Calculated properties

Calculations on interstitial O near the interface of amorphous HfO2 on amorphous In2O3 (6.9 Å into the amorphous In2O3 from interface 1, bonded to 2 O at charge +2, bonded to 4 In at charge -2) with HISS (remark: one site in one model; its depth differs with its charge; the same calculation in HSE06 missed its lab check) yield an ε(+2/0) − E_VBM, a-In2O3 of 1.76 eV.